adlayer of dmbd on Ru(10-15), 1.69 nm² cell, dmbd: 2,3-dimethylbutadiene by optB88-vdW//rev-vdW-DF2 (remark: not checked against measurements) -> average chemisorption or physisorption energy per adsorbate at 0.6 per nm², negative if bound -3.09 eV, average chemisorption or physisorption energy per adsorbate at 1.2 per nm², negative if bound -3.00 eV, average chemisorption or physisorption energy per adsorbate at 1.8 per nm², negative if bound -2.91 eV, average chemisorption or physisorption energy per adsorbate at 2.4 per nm², negative if bound -2.74 eV, average chemisorption or physisorption energy per adsorbate at 3.0 per nm², negative if bound -2.05 eV
an adlayer of AlF on Mo(110), 1.12 nm² cell by rev-vdW-DF2 (remark: not checked against measurements) -> average chemisorption or physisorption energy per adsorbate at 0.9 per nm², negative if bound -2.54 eV, average chemisorption or physisorption energy per adsorbate at 7.1 per nm², negative if bound -2.95 eV, average chemisorption or physisorption energy per adsorbate at 10.7 per nm², negative if bound -2.97 eV, average chemisorption or physisorption energy per adsorbate at 14.3 per nm², negative if bound -2.73 eV
an adlayer of CO on Si-terminated tetragonal MoSi2(112), 1.24 nm² cell by RPBE//rev-vdW-DF2 (remark: not checked against measurements; the surface itself rearranges; at best metastable in rev-vdW-DF2) -> average chemisorption or physisorption energy per adsorbate at 11.3 per nm², negative if bound -0.01 eV, average chemisorption or physisorption energy per adsorbate at 14.5 per nm², negative if bound 0.26 eV